First-principles data

Q: What does HSE06 give for an I dopant on a S site (IS) in tetragonal germanium disulfide in I$\bar{4}$2d (site fraction 1/20)?
A: The c-axis lattice parameter is 9.021 Å, the mean dopant-site bond length (CN = 2) is 2.790 Å and the relative change in volume per atom is 4.892 %.

Task: estimate the PBEsol result for hexagonal CuGaMn in P6$_{3}$/mmc.
Answer: N(E) within ~0.4 eV of E$_{F}$ 0.579 states/eV per atom, spin polarization ratio near the Fermi energy -31.36 % and maximum site-projected spin moment 2.925 μB

Task: estimate the HISS result for a neutral C vacancy defect ($\mathrm{Va_{C}}$) in rhombohedral C$_{2}$V$_{3}$ in R$\bar{3}$c (supercell size: 40 atoms).
Answer: N(E) within ~0.4 eV of E$_{F}$ 0.341 states/eV per atom

Q: What does PBEsol give for tetragonal Mg$_{4}$Pt$_{5}$Ti in P4/mmm?
A: The volume is 15.3 Å3/atom.

Task: estimate the HISS result for a (010)-oriented monoclinic Cl$_{4}$MgTl$_{2}$ surface in C2/m (film 9.5 angstroms in thickness) (remark: doubtful: it includes the strain energy of another functional's geometry).
Answer: surface formation energy 0.16 J m⁻²

Q: What does HSE06 give for a P dopant on a C site (PC) (next to 3 Hf, 1 Nb and 2 Ta) in monoclinic C$_{8}$Hf$_{3}$NbTa$_{4}$ in P2/m (site fraction 1/16) (remark: doubtful: it includes the strain energy of another functional's geometry)?
A: The substitutional energy is 1.74 eV.

Task: estimate the rVV10 result for a neutral Ga-on-Se antisite (GaSe) (site 1 of 2) in trigonal AlGa$_{3}$S$_{2}$Se$_{2}$ in P3m1 (supercell size: 32 atoms) (remark: doubtful: the moment doesn't fit the electron count, so bands are partly filled on this k-mesh).
Answer: calculated energy separation between the highest filled and lowest empty states 0.000 eV

Task: estimate the rMS-RPBEl result for a Br dopant on an I site (BrI) (site 1 of 2) in rhombohedral I$_{12}$RuY$_{7}$ in R$\bar{3}$ (site fraction 1/24) (remark: doubtful: it includes the strain energy of another functional's geometry).
Answer: substitutional energy -0.46 eV